[RPBE] TaMoN [P4/nmm] (remark: not checked against measurements; the lattice has imaginary phonons at 295 K in one or more functionals): product of bulk resistivity and electron mean free path for current along a, with constant mean free path = 9.40 ×10⁻¹⁶ Ω m², (ρ₀λ)_c, constant mean free path = 76.0 ×10⁻¹⁶ Ω m², (ρ₀λ)_avg, average over transport directions, constant mean free path = 13.3 ×10⁻¹⁶ Ω m²
[r²SCAN] ZrRu₃C [Pm-3m], r2SCAN structure: ρ₀λ figure of merit in the constant-mean-free-path approximation = 16.5 ×10⁻¹⁶ Ω m²
[LAK] tetragonal LaPt₂Ge₂, r2SCAN structure: product of bulk resistivity and electron mean free path for current along a, with constant mean free path = 10.4 ×10⁻¹⁶ Ω m², (ρ₀λ)_c, constant mean free path = 53.1 ×10⁻¹⁶ Ω m², resistivity times electron mean free path (same λ for all states, from the directional mean of the conductivity) = 14.2 ×10⁻¹⁶ Ω m²
[r²SCAN] MgZr₂ [R-3m], r2SCAN structure: product of bulk resistivity and electron mean free path for current along a, with constant mean free path = 14.8 ×10⁻¹⁶ Ω m², (ρ₀λ)_c, constant mean free path = 97.9 ×10⁻¹⁶ Ω m², resistivity times electron mean free path (same λ for all states, from the directional mean of the conductivity) = 20.6 ×10⁻¹⁶ Ω m²
[LAK] LaZnSn [P63/mmc], r2SCAN structure: product of bulk resistivity and electron mean free path for current along a, with constant mean free path = 67.8 ×10⁻¹⁶ Ω m², (ρ₀λ)_c, constant mean free path = 111 ×10⁻¹⁶ Ω m², resistivity times electron mean free path (same λ for all states, from the directional mean of the conductivity) = 78.0 ×10⁻¹⁶ Ω m²
[HSE] Mo₂IrB₂ [Pnnm], r2SCAN structure, axes c < a < b: product of bulk resistivity and electron mean free path for current along a, with constant mean free path = 19.9 ×10⁻¹⁶ Ω m², ρ₀λ product along b (constant mean free path approximation) = 11.5 ×10⁻¹⁶ Ω m², (ρ₀λ)_c, constant mean free path = 18.5 ×10⁻¹⁶ Ω m², resistivity times electron mean free path (same λ for all states, from the directional mean of the conductivity) = 15.7 ×10⁻¹⁶ Ω m²
[r²SCAN + SOC] YPd₂Si [Pnma], r2SCAN structure, axes c < b < a: product of bulk resistivity and electron mean free path for current along a, with constant mean free path = 31.7 ×10⁻¹⁶ Ω m², ρ₀λ product along b (constant mean free path approximation) = 21.4 ×10⁻¹⁶ Ω m², (ρ₀λ)_c, constant mean free path = 49.0 ×10⁻¹⁶ Ω m², resistivity times electron mean free path (same λ for all states, from the directional mean of the conductivity) = 30.4 ×10⁻¹⁶ Ω m²
[r²SCAN] half-Heusler LiInSn, r2SCAN structure (remark: its Fermi surface is small, so slight doping could change this greatly): ρ₀λ figure of merit in the constant-mean-free-path approximation = 206 ×10⁻¹⁶ Ω m²
[r²SCAN + SOC] β′-AgZn [Pm-3m], r2SCAN structure: ρ₀λ figure of merit in the constant-mean-free-path approximation = 8.17 ×10⁻¹⁶ Ω m²
[TASK] LiCu₂Si [Fm-3m] (remark: not checked against measurements): ρ₀λ figure of merit in the constant-mean-free-path approximation = 9.20 ×10⁻¹⁶ Ω m²
[HSE] Sr₂Rh₅B₄ [Fmmm], r2SCAN structure, axes a < b < c: product of bulk resistivity and electron mean free path for current along a, with constant mean free path = 20.1 ×10⁻¹⁶ Ω m², ρ₀λ product along b (constant mean free path approximation) = 22.6 ×10⁻¹⁶ Ω m², (ρ₀λ)_c, constant mean free path = 20.2 ×10⁻¹⁶ Ω m², resistivity times electron mean free path (same λ for all states, from the directional mean of the conductivity) = 20.9 ×10⁻¹⁶ Ω m²
[HSE] LiRhGa2 [Fm-3m], r2SCAN structure: ρ₀λ figure of merit in the constant-mean-free-path approximation = 8.21 ×10⁻¹⁶ Ω m²